| Crystal | Space group | System | Theory | Remark | Result |
|---|---|---|---|---|---|
| NiAl | Pm-3m, cubic | 0.2 at.% excess Al | PBEsol + dilute-defect thermodynamics | the same calculation in r2SCAN missed its lab check on diffusion in compounds; a lower path may exist | effective activation energy at 300 °C of diffusion by the divacancy, formation plus migration 3.34 eV; effective activation energy at 300 °C of diffusion by the Al interstitial, formation plus migration 5.11 eV |
| Pd2Si | P-62m, hexagonal | 0.2 at.% excess Pd | PBEsol + dilute-defect thermodynamics | the same calculation in r2SCAN missed its lab check on diffusion in compounds; a lower path may exist; may depend on the cell's size; the crystal distorts easily, so it may depend on the cell | effective activation energy at 300 °C of diffusion by the divacancy, formation plus migration (in the basal plane) 2.95 eV |